Calculated properties

SiCl₄(ads) → SiCl₃(ads) + Cl(ads) on Mo₃Si(110) (Si termination, N precoverage 11.8 nm⁻²) (1.35 nm² cell) was studied in rev-vdW-DF2 (remark: this method missed its lab check on clean surfaces' barriers; the layer has a lower arrangement that the search missed; the surface itself rearranges; counts from the reactant's rearranged layer; may include a further rebuilding of the surface), where its energy of the transition state relative to the gas-phase reactant equals -0.11 eV. Within RPBE//rev-vdW-DF2, the reaction Ni(iPr-amd)2* → Ni(CH₃CH(CH₂)NC(CH₃)NCH(CH₃)CH₃)(iPr-amd)* + H* on Al/Ni-terminated NiAl(110) precovered with 4.9 C₂H₅ per nm² (1.64 nm² cell, iPr-amd: N,N'-diisopropylacetamidinate) (remark: the barrier may be too high, as the path starts above the reactants' lowest state) is found to have an energy of the transition state relative to the gas-phase reactant of 4.08 eV. the transfer of one hydrogen atom from (CH₃)₃CNH₂* to the surface, leaving CH₃C(CH₂)(CH₃)NH₂*, on Ir(111) initially covered with 1.9 EtCp groups/nm² (1.61 nm² cell) was studied in r²SCAN+rVV10//rev-vdW-DF2 (remark: the same calculation in rev-vdW-DF2 missed its lab check on clean surfaces' barriers; any barrier to entering the layer is left out), where its energy of the transition state relative to the gas-phase reactant equals -0.68 eV. the reaction Ru(cymene)(chd)* → Ru(cymene)* + chd* on Ru(0001) precovered with 5.7 CO per nm² (1.59 nm² cell, chd: 1,3-cyclohexadiene, cymene: p-cymene) was studied in optB88-vdW//rev-vdW-DF2 (remark: the same calculation in rev-vdW-DF2 missed its lab check on clean surfaces' barriers; the barrier may be too high, as the path starts above the reactants' lowest state; the path may rise further; any barrier to entering the layer is left out; only an estimate, as no saddle converged), where its energy of the transition state relative to the gas-phase reactant equals -0.39 eV. the reaction Rh(acac)(cod)* → Rh(cyclo[CH2CH2CHCHCH2CHCHCH])(acac)* + H* on Rh(211) precovered with 5.6 Al per nm² (1.78 nm² cell, acac: acetylacetonate, cod: 1,5-cyclooctadiene) was studied in RPBE//rev-vdW-DF2, where its energy of the transition state relative to the gas-phase reactant equals 1.40 eV. N₂H₄(ad) → 2 NH₂(ad) on Mo(110) (PF₃ precoverage: 3.6 nm⁻²) (1.12 nm² cell) was studied in r²SCAN+rVV10//rev-vdW-DF2 (remark: the same calculation in rev-vdW-DF2 missed its lab check on clean surfaces' barriers; any barrier to entering the layer is left out), where its energy of the transition state relative to the gas-phase reactant equals -1.93 eV. the reaction Cu(hfac)2* → Cu(hfac)* + hfac* on Al-terminated θ-CuAl2(001) precovered with 1.6 CH3CH(CH2)CH3 per nm² (1.83 nm² cell, hfac: hexafluoroacetylacetonate) was studied in r²SCAN+rVV10//rev-vdW-DF2 (remark: the same calculation in rev-vdW-DF2 missed its lab check on clean surfaces' barriers; the layer has a lower arrangement that the search missed; the saddle has no imaginary mode on a rigid slab; the surface itself rearranges), where its energy of the transition state relative to the gas-phase reactant equals -6.62 eV and its energy of the transition state less that on the clean surface, both relative to the gas equals -0.65 eV. the reaction Al(Cp)* → Al* + (Cp)* on Al/Ru-terminated RuAl(110) was studied in optB88-vdW//rev-vdW-DF2 (remark: the same calculation in rev-vdW-DF2 missed its lab check), where its energy of the transition state relative to the gas-phase reactant equals -2.52 eV. the reaction Ti(CH3)Cl3* → Ti(CH2)Cl3* + H* on Al-terminated γ-TiAl(110) precovered with 8.8 H per nm² (1.37 nm² cell) was studied in r²SCAN+rVV10//rev-vdW-DF2 (remark: the same calculation in rev-vdW-DF2 missed its lab check on clean surfaces' barriers; the slab's lower magnetic state isn't used), where its energy of the transition state relative to the gas-phase reactant equals -1.19 eV and its energy of the transition state less that on the clean surface, both relative to the gas equals -0.15 eV. Within RPBE//rev-vdW-DF2, the reaction Co(CO)3(NO)* → Co(CO)3* + NO* on Si-terminated CoSi2(111) precovered with 8.1 H per nm² (1.12 nm² cell) (remark: counts from the reactant's rearranged layer; the top may be too high, as its layer is in a higher form than the reactant's; any barrier to entering the layer is left out; DFT didn't follow the whole path) is found to have an energy of the transition state relative to the gas-phase reactant of 1.43 eV. the reaction HF* → F* + H* on Si-terminated TaSi2(10-12) precovered with 19.6 F per nm² (1.53 nm² cell) was studied in RPBE//rev-vdW-DF2 (remark: the layer has a lower arrangement that the search missed; the surface itself rearranges; counts from the reactant's rearranged layer; the top may be too high, as its layer is in a higher form than the reactant's; may include a further rebuilding of the surface; a lower path, on which other bonds change too, may exist), where its energy of the transition state relative to the gas-phase reactant equals 2.25 eV. Within optB88-vdW//rev-vdW-DF2, the reaction Al(CH₃)₃* → Al(CH₃)₂* + CH₃* on Al-terminated Al₃Ta(110) precovered with 8.6 CH₃O per nm² (1.4 nm² cell) (remark: the same calculation in rev-vdW-DF2 missed its lab check on clean surfaces' barriers; the layer has a lower arrangement that the search missed; the saddle has no imaginary mode on a rigid slab; the surface itself rearranges; the layer rearranges into a higher form than its reference, and a lower one may exist; getting through the layer probably has a higher barrier) is found to have an energy of the transition state relative to the gas-phase reactant of 1.31 eV. the reaction SiI₃OCH(CH₃)₂* → CH₃CH(CH₃)O* + SiI₃* on Si/Ti-terminated C54-TiSi₂(131) (axes a < b < c) was studied in RPBE//rev-vdW-DF2 (remark: it probably has a faster way to split), where its energy of the transition state relative to the gas-phase reactant equals -0.47 eV. the reaction Nb(CH3)3Cl2* → Nb(CH3)3Cl* + Cl* on Si-terminated NbSi2(10-12) precovered with 13.7 Si per nm² (1.53 nm² cell) was studied in optB88-vdW//rev-vdW-DF2 (remark: the same calculation in rev-vdW-DF2 missed its lab check on clean surfaces' barriers; the layer has a lower arrangement that the search missed; the barrier may be too high, as the path starts above the reactants' lowest state), where its energy of the transition state relative to the gas-phase reactant equals -0.15 eV and its energy of the transition state less that on the clean surface, both relative to the gas equals 1.15 eV. Within optB88-vdW//rev-vdW-DF2, the reaction NiCp2* → Ni(cyclo[CCHCHCHCH])(Cp)* + H* on Ni/Si-terminated NiSi(111) precovered with 7.8 Ni per nm² (1.54 nm² cell) (remark: the same calculation in rev-vdW-DF2 missed its lab check on clean surfaces' barriers; the barrier may be far too high, as the path may not begin at the reactant's lowest pose) is found to have an energy of the transition state relative to the gas-phase reactant of -1.94 eV. the surface reaction Mo(CO)₆* → Mo(CO)₅* + CO* on tetragonal MoSi₂(110) (Mo/Si termination) was studied in RPBE//rev-vdW-DF2 (remark: DFT didn't follow the whole path; the saddle is mainly another motion than the bond's breaking), where its energy of the transition state relative to the gas-phase reactant equals 0.99 eV. Within RPBE//rev-vdW-DF2, the surface reaction WO₂Cl₂_ad → WOCl₂_ad + O_ad on Si-terminated WSi₂(112) (tetragonal phase) in the presence of 7.2 coadsorbed H per nm² (1.24 nm² cell) is found to have an energy of the transition state relative to the gas-phase reactant of -0.04 eV and an energy of the transition state less that on the clean surface, both relative to the gas of 0.24 eV.